Simulation summary

PBE+D3(BJ) predicts that In2SeS [R3m] (+1.5% biaxial (0001) strain at constant perpendicular cell length) has an average nearest-neighbour interatomic distance of 2.614 Å, a shortest In nearest-neighbour distance of 2.572 Å and a maximum first-shell bond length around indium of 2.806 Å.

DFT-PBEsol predicts that KNaSe [P4/nmm] has a m_h* (harmonic average over directions) of 2.450 m_0, a Voigt–Reuss–Hill shear modulus of 10.89 GPa, an E_VRH of 27.81 GPa, a single-crystal elastic constant C11 of 34.78 GPa and a single-crystal elastic constant C12 of 14.75 GPa.

DFT-PBE predicts that TaAs [I4_1md] has an atomic volume of 17.8 Å³/atom.

DFT (LDA) predicts that Hf2ZrS6 [C2/m] has a theoretical band gap of 0.62 eV.

PET-OMat-S (machine-learned potential) predicts that GaAl5P2Sb4 [Cm] (uniaxial [010] strain of +4.5%, laterally clamped) has an E_strained − E_unstrained of 15.87 meV/atom and a uniaxial stress (tension positive) of 4.058 GPa.

WC predicts that In2ScAlN4 [Cm] (uniaxial [100] strain of +2%, laterally clamped) has an E_strained − E_unstrained of 3.872 meV/atom and a uniaxial stress (tension positive) of 4.372 GPa.

GW (G0W0@PBE) gives beta-SnS [Cmcm] a theoretical band gap of 0.66 eV. As measured, SnS (orthorhombic, Pnma) has a band gap of 1.08 eV.

DFT-PBEsol predicts that Al12P6BiSb4As [Cm] has a formation energy of -0.27 eV/atom.

HSE06@PBE gives a 2D sheet of CaI2 a theoretical minimum direct band gap of 5.707 eV.

SevenNet-0 (machine-learned potential) gives Sc4GaN5 [Immm] an atomic volume of 11.1 Å³/atom.

DFT (LDA) gives FeNi2 [Cmmm] a formation energy of -0.04 eV/atom.

DFT-PBE gives CuMgS2 [P-6m2] a volumetric mass density of 3.079 g cm⁻³, an average nearest-neighbour interatomic distance of 2.342 Å, an a-axis lattice constant of 3.973 Å, a c-axis lattice parameter of 17.98 Å and an average distance from the Mg site to the atoms in its nearest-neighbour shell of 2.405 Å.